Computed values

r2SCAN gives InGaZnO4 (R3m) with Sn on 25% of the Zn sites (3.1×10²¹ cm⁻³) (crystal with Ga and Zn in separate layers, periodic array of neutral dopants, at the undoped r2SCAN lattice, no spin-orbit coupling) (remark: not checked against measurements) a ΔE_VBM (doped minus undoped, host cores aligned) of -0.390 eV, a Bloch character retained by the valence band edge of 67 % and a projection of the VBM state onto Sn of 0.4 %.